We ran rSCAN on CsRbCaI4 (I4mm) and found that its formation energy is -1.9 eV/atom.
We ran vdW-DF3-opt1 on Cd<sub>5</sub>MgS<sub>5</sub>Se (P3m1, #156) (remark: doubtful: it includes the strain energy of another functional's geometry) and found that its formation energy is -0.8 eV/atom.
When ZrHfSe2Te2 (P2/m) is calculated with rVV10, the formation energy is -1.0 eV/atom.
When Sr2La2Ag2Se3S3 (Cm) is calculated with PET-OMAD-S (machine-learned potential), the formation energy is -1.5 eV/atom.
We ran r²SCAN on Th<sub>4</sub>N<sub>4</sub>Cl<sub>3</sub>F (Cm, #8) and found that its formation energy is -2.6 eV/atom.
We ran PBEsol+D3(BJ) on Ca2GeO4 (Fddd) (remark: doubtful: it includes the strain energy of another functional's geometry) and found that its formation energy is -2.7 eV/atom.
When Sc<sub>2</sub>SnSi<sub>3</sub>O<sub>11</sub> (P1, #1) is calculated with r2SCAN+rVV10, the formation energy is -2.9 eV/atom.
We ran RPA@r2SCAN on Mo<sub>2</sub>WB<sub>6</sub> (R-3m, #166) and found that its formation energy is -0.2 eV/atom.
When LiMgSeCl (R3m) is calculated with RPA@r2SCAN, the formation energy is -1.7 eV/atom.
When SrAgIn2 (R3m) is calculated with PBEsol, the formation energy is -0.3 eV/atom.
When CsMgBeCl5 (P1) is calculated with PET-MAD-S 1.6 (machine-learned potential), the formation energy is -2.0 eV/atom.
We ran r²SCAN on W<sub>3</sub>MoGeSi<sub>7</sub> (P4mm, #99) and found that its formation energy is -0.3 eV/atom.